Simulation summary

With DFT-PBE, we obtain for zinc metagermanate in C2/c (uniaxial [001] strain of +1.2%) a ΔE vs. the undeformed cell of 0.322 meV per atom and a uniaxial normal stress (compression negative) of 0.903 GPa.

With SevenNet-l3i5 (machine-learned potential), we obtain for AlMg14Sb in P-6m2 ((10-10)-plane biaxial strain: -2.4%) a ΔE vs. the undeformed cell of 3.448 meV per atom and a ⟨σ∥⟩ (tension positive) of -1.048 GPa.

Calculations on Ge7Si3 in R3m ((10-10)-plane biaxial strain: -1.6%) with PET-OMat-S (machine-learned potential) yield a ΔE vs. the undeformed cell of 5.618 meV per atom and a ⟨σ∥⟩ (tension positive) of -2.525 GPa.

Calculations on Zn6S3SeTe2 in P3m1 ((0001)-plane biaxial strain: -1.6%) with MACE-MPA-0+D3(BJ) (machine-learned potential) yield a ΔE vs. the undeformed cell of 4.181 meV per atom and a ⟨σ∥⟩ (tension positive) of -1.877 GPa.

With DFT-PBE, we obtain for cadmium tetraphosphide in P2_1/c (uniaxial [001] strain of +1.5%) (remark: doubtful: it includes the strain energy of another functional's geometry) a ΔE vs. the undeformed cell of -1.157 meV per atom.

Calculations on alpha-quartz silica in P3_221 ((0001)-plane biaxial strain: -2%) with BKS (force field) yield a ΔE vs. the undeformed cell of 3.069 meV per atom and a ⟨σ∥⟩ (tension positive) of -1.997 GPa.

With GFN1-xTB (tight binding), we obtain for GaIn2AlN4 in Cm (shear strain of +0.75% between the [010] and [100] directions) a ΔE vs. the undeformed cell of 0.082 meV per atom and a shearing stress of 0.238 GPa.

Calculations on B2 NiMn in Pm-3m (-2% biaxial strain in the (001) plane) with DFT (LDA) (remark: doubtful) yield a ΔE vs. the undeformed cell of 1.034 meV per atom.

With PET-MAD-S 1.6 (machine-learned potential), we obtain for AlCu in P21/m (+2% biaxial strain in the (010) plane, other dimensions held) a ΔE vs. the undeformed cell of 7.587 meV per atom and a ⟨σ∥⟩ (tension positive) of 4.310 GPa.

Calculations on SnCSi6 in P-42m (uniaxial [001] strain of +0.75%) with DFT-PBE yield a ΔE vs. the undeformed cell of 0.350 meV per atom and a uniaxial normal stress (compression negative) of 0.793 GPa.

Calculations on ZnCdSeTe in R3m ((10-10)-plane biaxial strain: -1.2%) with DFT-PBE yield a ΔE vs. the undeformed cell of 2.199 meV per atom and a ⟨σ∥⟩ (tension positive) of -0.943 GPa.

Calculations on Ni3Pd4 in R-3m ((0001)-plane biaxial strain: +2%) with MACE-MPA-0 (machine-learned potential) yield a ΔE vs. the undeformed cell of 9.496 meV per atom and a ⟨σ∥⟩ (tension positive) of 5.220 GPa.

With PW91, we obtain for GeSi2 in C2/m ((001)-plane biaxial strain: +1.5%) a ΔE vs. the undeformed cell of 4.812 meV per atom and a ⟨σ∥⟩ (tension positive) of 2.346 GPa.

Calculations on SnTiPbSrO6 in Pmm2 ((001)-plane biaxial strain: +3%) with MACE-MPA-0 (machine-learned potential) yield a ΔE vs. the undeformed cell of 17.72 meV per atom and a ⟨σ∥⟩ (tension positive) of 6.782 GPa.

Calculations on columbite calcium metaniobate ((001)-plane biaxial strain: -0.75%) with DFT (LDA) yield a ΔE vs. the undeformed cell of 0.984 meV per atom and a ⟨σ∥⟩ (tension positive) of -1.434 GPa.

Calculations on SnZnCdO4 in Pmma ((001)-plane biaxial strain: +0.8%) with SevenNet-0 (machine-learned potential) yield a ΔE vs. the undeformed cell of 0.889 meV per atom and a ⟨σ∥⟩ (tension positive) of 1.328 GPa.

With PET-OMat-S (machine-learned potential), we obtain for Pt4Au3 in R3m (+1% uniaxial strain along [0001]) a ΔE vs. the undeformed cell of 0.635 meV per atom and a uniaxial normal stress (compression negative) of 1.260 GPa.

Calculations on cuprite (cuprous oxide) ((001)-plane biaxial strain: +4.5%) with DFT-r2SCAN yield a ΔE vs. the undeformed cell of 6.717 meV per atom and a ⟨σ∥⟩ (tension positive) of 1.889 GPa.

Calculations on SiGe in R-3m (uniaxial [11-20] strain of +1%) with Tersoff (force field) yield a ΔE vs. the undeformed cell of 0.945 meV per atom and a uniaxial normal stress (compression negative) of 1.428 GPa.

Calculations on AlKTe2 in I4/mcm ((001) plane strained biaxially by +2%, remaining dimensions unchanged) with BLYP+D3 yield a ΔE vs. the undeformed cell of 4.224 meV per atom and a ⟨σ∥⟩ (tension positive) of 0.896 GPa.

With MACE-MPA-0 (machine-learned potential), we obtain for AlBAs2 in I2_12_12_1 (uniaxially strained by -3% along [001], zero transverse strain) a ΔE vs. the undeformed cell of 5.361 meV per atom and a uniaxial normal stress (compression negative) of -3.121 GPa.

With SevenNet-l3i5 (machine-learned potential), we obtain for RuSr2O2S2 in Imm2 ((001) plane strained biaxially by +2%, remaining dimensions unchanged) a ΔE vs. the undeformed cell of 7.224 meV per atom and a ⟨σ∥⟩ (tension positive) of 2.838 GPa.

With SevenNet-l3i5 (machine-learned potential), we obtain for Ni2PtCoSi4 in Pm (uniaxial [001] strain of +1%) a ΔE vs. the undeformed cell of 0.346 meV per atom and a uniaxial normal stress (compression negative) of 0.855 GPa.

Calculations on MgSiAs2O8 in Amm2 (uniaxial [010] strain of -1%) with DFT-PBEsol yield a ΔE vs. the undeformed cell of 1.074 meV per atom and a uniaxial normal stress (compression negative) of -2.784 GPa.

Calculations on hafnium silicon selenide in P4/nmm ((001)-plane biaxial strain: -2%) with PET-OMat-S (machine-learned potential) (remark: doubtful: it relaxed to a cell whose proportions differ from the given one's by over 8%) yield a ΔE vs. the undeformed cell of 0.159 meV per atom and a ⟨σ∥⟩ (tension positive) of -1.206 GPa.

Calculations on AlGa3As4 in Pm ((001)-plane biaxial strain: +2%) with DFT-PBEsol (remark: doubtful) yield a ΔE vs. the undeformed cell of 8.904 meV per atom.

Calculations on Cu9NiPt2 in P4/mmm ((110) plane strained biaxially by -3%, remaining dimensions unchanged) with EAM (force field) yield a ΔE vs. the undeformed cell of 27.30 meV per atom and a ⟨σ∥⟩ (tension positive) of -13.76 GPa.

With PET-OMAD-S+D3(BJ) (machine-learned potential), we obtain for 2H-tin disulfide in P-3m1 ((0001)-plane biaxial strain: -0.8%) a ΔE vs. the undeformed cell of 1.229 meV per atom and a ⟨σ∥⟩ (tension positive) of -1.151 GPa.

With PET-MAD-S 1.6 (machine-learned potential), we obtain for NbNaS2 in P6_3/mmc ((10-10)-plane biaxial strain: -3.6%) a ΔE vs. the undeformed cell of 24.73 meV per atom and a ⟨σ∥⟩ (tension positive) of -6.613 GPa.

With MACE-MPA-0 (machine-learned potential), we obtain for Pd4SiGe3 in I4mm (uniaxial [100] strain of -0.8%) a ΔE vs. the undeformed cell of 0.432 meV per atom and a uniaxial normal stress (compression negative) of -1.120 GPa.

Calculations on Fe3Co5 in Pmm2 (+1.6% biaxial strain in the (010) plane, other dimensions held) with PET-OMat-S (machine-learned potential) yield a ΔE vs. the undeformed cell of 5.031 meV per atom and a ⟨σ∥⟩ (tension positive) of 2.002 GPa.

With SevenNet-l3i5+D3(BJ) (machine-learned potential), we obtain for Sr2Na2CS in P-6 (uniaxial [0001] strain of +3%) a ΔE vs. the undeformed cell of 3.037 meV per atom and a uniaxial normal stress (compression negative) of 1.513 GPa.